First-principles data

formula & space group & system & functional & remark & result \\
\hline
cubic AlNi$_2$Sc & Fm-3m & - & r2SCAN & - & formation energy per atom -0.63 eV per atom \\
In2Al3P4Sb & Cm & neutral H interstitial, 30-atom cell, from the pure elements & HSE06 & doubtful: it includes the strain energy of another functional's geometry & formation energy 2.06 eV \\